With DFT-PBEsol, we obtain for monoclinic SrMoF₆ (space group C2/m, No. 12) ((100) biaxial strain, ε = +1.5%) a unit-cell parameter a of 6.663 Å, a lattice constant b of 6.667 Å, a c-axis lattice parameter of 5.535 Å, a ρ of 4.269 g/cm3, a ⟨dNN⟩ of 2.024 Å and a shortest F–neighbor distance in the first coordination shell of 1.918 Å.
With DFT-r2SCAN, we obtain for orthorhombic SnGeSi (space group Imm2, No. 44) a unit-cell parameter a of 4.148 Å, a lattice constant b of 4.163 Å, a c-axis lattice parameter of 17.77 Å, a ρ of 4.751 g/cm3 and a ⟨dNN⟩ of 2.522 Å.